Calculated properties

At the ωB97M-V//ωB97X-D3(BJ) level, Cl⁺ elimination from WF3Cl3⁺ in vacuum to yield WF3Cl2 (remark: not checked against measurements) shows a D(0 K) of 4.66 eV.

According to HSE06 (partly with r²SCAN force constants) + T-matrix and Boltzmann transport, interstitial C in wurtzite AlN (space group P63mc) (charge -2, no free-carrier scattering, averaged over directions) (remark: the same calculation in r2SCAN missed its lab check on dopants that give free carriers; the defect's scattering is probably a little low; from a small supercell, whose images affect the defect strongly) has a concentration of defects at which the phonon thermal conductivity at 300 K falls by 10% of 4.5e+18 cm⁻³ and a concentration of defects at which the phonon thermal conductivity at 300 K falls by 50% of 6e+19 cm⁻³.

According to rev-vdW-DF2, Al(CH3)3 adsorbed on CH3-precovered Rh(111) with 7.0 CH3 per nm² (1.01 nm² surface supercell) (remark: this method missed its lab check on clean surfaces) has an adsorption energy E_ads (negative = bound) of -0.48 eV.

According to ωB97M-V//ωB97X-D3(BJ), gaseous PEt3 (name: triethylphosphine) has an energy of the relaxed cation relative to the cation at the neutral geometry of -0.74 eV.

According to one-shot HSE06 on r²SCAN+rVV10 orbitals and geometries, a free-standing (110) film of 8 cation layers cut from polar orthorhombic (Pca21) HfO2 (polar axis c, with 1 HCl taken up on each face per 36 Å² cell) (remark: not checked against measurements; sensitive to the arrangement of H) has an ionization potential change ΔI compared with the bare slab (bulk valence band top to vacuum level, both faces averaged) of 1.86 eV.

According to HSE06 on r²SCAN geometries, a Ga atom (neighbours O at 1.82, 1.84, 1.88 and 1.88 Å; nearest metal Ga at 3.11 Å; 4.18 Å from the defect) at an O vacancy (charge +1; the missing O was bonded to 3 Ga; nearest metals Ga at 1.7 Å, Ga at 2.5 Å, Ga at 2.6 Å, Ga at 3.6 Å and Ga at 3.6 Å) in glassy Ga2O3 (remark: a learned potential made the glass; this form is never the stable one in HSE06) has a s-channel spin population in the atom's projector augmented-wave sphere of 0.004 electrons, a p-orbital spin population in the atom's PAW sphere of 0.003 electrons and an atomic d spin population ρd within the PAW radius of 0.001 electrons.

At the rev-vdW-DF2//r²SCAN+rVV10 level, the reaction O-H* + RuCpEt(CO)2 → O-Ru(C5H5)(CO)2* + C2H6 (first ligand exchange) on low-cristobalite SiO2(101) with 4.9 single silanol groups per square nanometre (surface cell area 1.63 nm²) (remark: r2SCAN+rVV10 missed its lab check on barriers) shows an Ea (relative to the adsorbed state) of 1.22 eV, a ΔETS with reactants at infinite separation as reference of 0.61 eV, a ΔE‡_rev (adsorbed products) of 1.40 eV and an effective energy barrier including the desorption step (largest climb from any state to any later state) of 1.22 eV.

At the scalar-relativistic r²SCAN level, a two-atom system of uncharged Mg and Si in free space (lowest state identified, negative values mean the silicon end is negative) shows a dipole at 1.4 Å internuclear separation of -2.19 D, a dipole at 1.5 Å internuclear separation of -2.56 D, a dipole at 1.6 Å internuclear separation of -1.67 D, a dipole at 1.8 Å internuclear separation of -2.33 D, a dipole at 2 Å internuclear separation of -2.75 D and a dipole at 2.2 Å internuclear separation of -3.04 D.

According to HSE06 (partly with r²SCAN force constants) + T-matrix and Boltzmann transport, Ge on Al's site in alpha-Al2O3 (space group R-3c) (charge -1, no free-carrier scattering, 1e20 defects/cm³) (remark: the same calculation in r2SCAN missed its lab check on dopants that give free carriers; the defect's scattering is probably a little low) has an average phonon-defect scattering rate at 2 THz due to force-constant changes only of 0.67 ns⁻¹, an average phonon-defect scattering rate at 3 THz due to force-constant changes only of 3.6 ns⁻¹, an average phonon-defect scattering rate at 4 THz due to force-constant changes only of 14 ns⁻¹, an average phonon-defect scattering rate at 6 THz due to force-constant changes only of 150 ns⁻¹, an average phonon-defect scattering rate at 8 THz due to force-constant changes only of 160 ns⁻¹ and an average phonon-defect scattering rate at 12 THz due to force-constant changes only of 190 ns⁻¹.

At the r2SCAN level, tetragonal (P42/nmc) HfO2 with uncompensated O vacancies on 3.12% of the O sites (lattice-matched to the (001) plane of the polar phase at -2% biaxial strain, in its own lowest-energy orientation, Hf32O62 supercell) (remark: not checked against measurements; the tetragonal cell is distorted, and is tetragonal only on average) shows a mean electronic dielectric constant of 5.01.

At the rev-vdW-DF2 level, substitutional Nb–Se vacancy complex, with Nb at the Mo site, in freestanding monolayer 2H-MoSe2 shows a charge state with the lowest formation energy at midgap EF of -1 e.

At the r²SCAN with semicore states level, an O atom (bonded to 1 In and 3 Zn at 1.96 to 2.12 Å) in amorphous In-Zn-O with In:Zn = 1:3 (melt-quench model no. 4, without defects) (remark: such values missed their lab check; a learned potential made the glass) shows a ¹⁷O C_Q of -2.91 MHz.